Computed values

Q: What does r2SCAN+rVV10 give for NaAgTiBr6 in P312?
A: The quadrupole coupling size (Br) is 132 MHz and the highest NQR line (Br) is 71.4 MHz.

Q: What does DFT-r2SCAN give for RhIrPd in Pmmn?
A: The field gradient Vzz (Rh) is -0.79 ×10²¹ V/m², the field gradient's asymmetry (Rh) is 0.52, the field gradient Vzz (Pd) is 1.70 ×10²¹ V/m², the field gradient's asymmetry (Pd) is 0.43, the quadrupole coupling size (Pd) is 27.2 MHz and the highest NQR line (Pd) is 7.89 MHz.

Task: estimate the DFT-HSE06 result for Cr2Si2O7 in C2/m.
Answer: calculated band gap 4.7 eV

Task: estimate the DFT-r2SCAN result for CaLa2H8 in Immm.
Answer: volume 12 Å³/atom